DFT results

Crystal, Symmetry, Case, Functional, Ionization energy [eV], measured
(110) anatase titanium(IV) oxide surface, #141, 5.3 Å thick, DFT (PBEsol), 7.3, "TiO2 (anatase, I41/amd): ionisation energy = 7.3 eV (valence band maximum relative to vacuum)"